Calculated properties

formula; symmetry; case; method; result
FeCuAsI; P21; -; r2SCAN+rVV10; average volume per atom 21 A^3/atom
MgNi3P2; Amm2; -; r2SCAN; "volumetric mass density 5.49 g/cc; ΔE vs. competing phases 49 meV per atom; cohesive energy 4.30 eV/atom; electronic density of states at the Fermi level N(E_F) 0.55 per eV per atom"
DyVO4; Pbcn; -; r2SCAN; "volumetric mass density 6.32 g/cc; ΔE vs. competing phases 45 meV per atom"
TcCCl7; P-1; -; r2SCAN+rVV10; "volumetric mass density 2.81 g/cc; ΔE vs. competing phases 6 meV per atom; cohesive energy 3.32 eV/atom"
Cs5CI4; P-1; (21-1) facet; r2SCAN; surface energy γ 0.1 J m⁻²
Li4CoFeS4; I-4; -; a learned potential, on a structure that the potential relaxed and DFT didn't; "volume of the MLFF-optimized structure without DFT optimization 17.06 A^3/atom; E_f (MLIP energy and geometry, not DFT-relaxed) -1.047 eV/atom; machine-learned force field energy above the hull of competing phases (MLFF-optimised geometry, not optimised by DFT) 87 meV per atom"
SnSi2O5; C2; -; r2SCAN+rVV10; average volume per atom 14 A^3/atom
FeSnSe3; P21/m; -; r2SCAN+rVV10; "site magnetic moment (max.) 3.24 μB; saturation magnetic polarisation J_s 0.00 T; abs(P(E_F)) 0.00 %; energy of the lowest non-ferromagnetic order relative to the ferromagnetic state -111 meV per magnetic atom"
Cs5Pt4In; I-4; -; r2SCAN; total magnetic moment per atom 0.0 μB/atom
Mg10MnBi6Te2; P3m1; -; r2SCAN+rVV10; "volumetric mass density 5.33 g/cc; ΔE vs. competing phases 50 meV per atom; cohesive energy 2.59 eV/atom; electronic density of states at the Fermi level N(E_F) 0.11 per eV per atom"
Nb2SiO4; Fd-3m; -; r2SCAN; formation enthalpy -2.3 eV/atom
Y4ZrSi; Cm; -; r2SCAN; total magnetic moment per atom 0.1 μB/atom